Calculated properties

PET-OMAD-S (machine-learned potential) gives CdAgNaSe₂ [P3m1] a shear modulus (Hill average) of 12.96 GPa, a Young's modulus (Hill average) of 34.55 GPa, an elastic constant C11 of 67.62 GPa, an elastic constant C12 of 36.88 GPa, an elastic constant C13 of 19.18 GPa and an elastic constant C33 of 42.06 GPa.